SrMgTaN3 [#63] by DFT-HSE06 -> computed band-gap energy 2.39 eV
MgSi4As18 [#55] by DFT-HSE06 -> computed band-gap energy 0.00 eV
TlIn2F7 [#65] by DFT-HSE06 -> computed band-gap energy 5.14 eV
MgZn2Te3 [#9] by HSEsol -> computed band-gap energy 2.51 eV
HfZrSe [#129] by DFT-r2SCAN -> computed band-gap energy 0.00 eV
ZnNiF6 [#148] by DFT-HSE06 -> computed band-gap energy 3.69 eV
Sr3Pt2O7 [#36] by DFT-HSE06 -> computed band-gap energy 1.86 eV
Ti4Al3Bi [P4/nmm] by r²SCAN+rVV10 -> computed band-gap energy 0.00 eV
PbZr2O6 [P21/c] by DFT-HSE06 -> computed band-gap energy 2.96 eV
RuInSi2P5 [#1] by DFT-r2SCAN -> computed band-gap energy 1.21 eV
Sr4Bi2O [#107] by HSE06 with spin-orbit coupling -> computed band-gap energy 0.89 eV
Li29MgZnO(CN2)15(NH2) [Cm] by an optimally tuned hybrid with spin-orbit coupling -> computed band-gap energy 6.76 eV
Ca3BiI3 [Pm-3m] by DD-RSH-CAM with spin-orbit coupling -> computed band-gap energy 1.99 eV
AlGeP [P3m1] by DFT-r2SCAN -> computed band-gap energy 0.99 eV
Rb2(SH)(SeH) [#6] by DFT-HSE06 -> computed band-gap energy 3.86 eV
lithium manganese phosphate [#24] by r²SCAN+U -> computed band-gap energy 4.31 eV
La2CuCoO6 [#14] by DFT-HSE06 -> computed band-gap energy 1.55 eV
Cr2Ge3O12 [#15] by DFT-HSE06 -> computed band-gap energy 2.42 eV
CeThO4 [#227] by DFT-HSE06 -> computed band-gap energy 3.54 eV
Sr3BeIn8I32 [#1] by DFT-HSE06 -> computed band-gap energy 2.45 eV
In3SbAs2 [Cmc21] by DFT-HSE06 -> computed band-gap energy 0.42 eV
V7SiO20 [#2] by r²SCANh -> computed band-gap energy 1.81 eV
Sr2TaO4Cl [#57] by DFT-r2SCAN -> computed band-gap energy 4.99 eV
Sr7HgZn16O24 [#10] by DFT-HSE06 -> computed band-gap energy 2.42 eV
Y4Bi2O11 [#5] by DFT-HSE06 -> computed band-gap energy 2.26 eV
Sn(SO4)(SeO4) [P-3] by G0W0 with spin-orbit coupling -> computed band-gap energy 5.72 eV
Mg2Al4B2O11 [#15] by TASK -> computed band-gap energy 7.67 eV
Ta2NiS6 [#9] by r²SCAN+rVV10 -> computed band-gap energy 0.00 eV
CaCdSn2As4 [I-4] by r²SCANh -> computed band-gap energy 0.96 eV
cadmium selenide [#225], start: HSE06 by GW (G0W0 from HSE06) -> computed band-gap energy 0.59 eV; vs expt.: CdSe (P63mc): band gap = 1.7 eV (300 K)
gallium oxide [#166] by DFT-HSE06 -> computed band-gap energy 2.51 eV; vs expt.: Ga2O3 (C2/m): band gap = 4.85 eV (300 K)
Cd3(OH)2Br2Cl2 [#166] by HSE06+D3 -> computed band-gap energy 2.28 eV